Within PBEsol, the (100) surface of InSb [P4₂/mnm, no. 136] (11.9 Å thick film) is found to have an ionization potential of 4.67 eV. When InSb (F-43m) is measured, the ionisation energy is 4.9 eV. A neutral W vacancy in CoNiW2P4 [P-3m1] (32-atom cell) was studied in r2SCAN, where its average outward displacement of the defect's nearest neighbors equals -0.051 Å and its largest displacement magnitude among host-lattice atoms equals 0.117 Å. ZrRuAl [Cmcm, no. 63] was studied in HSE06, where its average DOS within approximately ±0.4 eV of the Fermi level equals 0.414 states/eV per atom. Ge-site Ga (Ga_Ge) in V₄GeSe₈ [F4̄3m, no. 216] (on 1 of 4 sublattice sites) was studied in r2SCAN (remark: doubtful), where its M_tot per cell equals 29.15 μB. Within r2SCAN, I-site Br (Br_I) (next to 6 Ca) in SrCaNI [P6̄m2, no. 187] (on 1 of 8 sublattice sites) is found to have a cell parameter a of 3.895 Å, a lattice parameter c of 14.95 Å, an average nearest-neighbor distance at the 6-coordinate dopant site of 3.235 Å and a volume change per atom of -1.144 %. Mn substituting for Pd (site 2 of 4) in Pd9Ni2Te [P4/mmm] (1 in 18) was studied in SOGGA11 (remark: doubtful: it includes the strain energy of another functional's geometry), where its substitution energy equals -0.92 eV. Within r²SCAN+SOC, RuRh₂Pt₆ [C2/m, no. 12] is found to have a volume per atom of 14.7 Å³ per atom. The (112̄0) surface of ordered Cd₀.₆Zn₀.₄S₀.₄Te₀.₆ [R3m, no. 160] (8.5 Å thick film) was studied in HSE12s, where its calculated min. direct gap equals 2.385 eV. Ru-site Hf (Hf_Ru) in modified-fluorite RuO₂ (on 1 of 8 sublattice sites) was studied in PBEsol, where its substitution energy equals -5.57 eV. Within r2SCAN, Sr₅Cu₃ [Fmmm, no. 69] is found to have a cell parameter a of 11.51 Å, a b of 11.51 Å and a lattice parameter c of 15.95 Å. The (0001) surface of Ti₂VMo₂ [R3̄m, no. 166] (18.0 Å thick film) was studied in r²SCAN+SOC, where its average DOS within approximately ±0.2 eV of the Fermi level equals 1.182 states/eV per atom. Within GAM, a neutral Ti vacancy (V_Ti) (next to 10 Ge) in Ti₄GaGe₇ [C2, no. 5] (cell size N_atoms = 48) is found to have an average DOS within approximately ±0.4 eV of the Fermi level of 0.340 states/eV per atom. Within r2SCAN, the (010) surface of ScTi₂N₂ [Immm, no. 71] (10.3 Å thick film) is found to have an average DOS within approximately ±0.2 eV of the Fermi level of 0.602 states/eV per atom. Within LDA, the (001) surface of NaRhF6 [Fm-3m] (4.2 Å film) is found to have an average DOS within approximately ±0.2 eV of the Fermi level of 0.931 states/eV per atom, a spin polarization near the Fermi level of -99.89 % and a highest spin moment of any atom of 1.111 μB. The (101̄0) surface of Pd₂NiAu [R3̄m, no. 166] (5.6 Å thick film) was studied in HSE06 (remark: doubtful: it includes the strain energy of another functional's geometry), where its E_surf equals 1.46 J/m^2. Within SOGGA11, Cr-site Ni (Ni_Cr) (site 2 of 3) in Cr₂Se₃ [P3̄1c, no. 163] (on 1 of 16 sublattice sites) (remark: doubtful) is found to have an average DOS within approximately ±0.4 eV of the Fermi level of 0.472 states/eV per atom, a M_tot per cell of 42.06 μB and a highest spin moment of any atom of 2.877 μB. A neutral interstitial H atom (Hᵢ) in K₂MgCl₂I₂ [I4/mmm, no. 139] (cell size N_atoms = 35) was studied in HSE06 (remark: doubtful: differences from other cells or methods may come from unequal k-meshes, smearings or other settings), where its highest spin moment of any atom equals 0.344 μB. Within PBEsol, the (001) surface of CsTl2NbTe4 [I-42m] (13.5 Å film) is found to have a CBM depth below vacuum of 3.66 eV. Within PBEsol, the (110) surface of YSc₂Cu [Cmcm, no. 63] (8.5 Å thick film) is found to have an E_vac − E_F of 3.33 eV. Within mBEEF, Pb substituting for Zn in ZnO [F-43m] (3.7% Pb) is found to have a calculated widest band gap in the vicinity of the Fermi level of 0.993 eV and a calculated energy separation between the highest filled and lowest empty states of 0.993 eV. Experimentally, undoped ZnO (zinc blende, F-43m) has a band gap of 3.27 eV. Within MS0, P substituting for Se in BiSeO [I4/mmm] (1 in 10) is found to have a M_tot per cell of 1 μB and a highest spin moment of any atom of 0.158 μB. Within PBEsol, Ti-site Sc (Sc_Ti) in TiIrRhIn [I4̄m2, no. 119] (on 1 of 8 sublattice sites) is found to have an average DOS within approximately ±0.4 eV of the Fermi level of 0.319 states/eV per atom. Lu₂Ge₂O₇ [C2/m, no. 12] was studied in SevenNet-0 (machine-learned potential), where its formation energy equals -2.69 eV/atom. Within HSE06, a neutral Y-on-Ru antisite (Y_Ru) in YRu₂Ga₂C [P4/mmm, no. 123] (cell size N_atoms = 24) is found to have an average DOS within approximately ±0.4 eV of the Fermi level of 0.343 states/eV per atom.